[r2SCAN+rVV10] orthorhombic Mg2HgCdSe4 (Pmn2_1, no. 31): calculated band-gap energy = 1.59 eV
[hybrid DFT (HSE06)] rhombohedral In2Se2S (R3m, no. 160): calculated smallest direct band-gap energy Eg,dir = 1.59 eV, calculated E_gap with SO coupling = 1.43 eV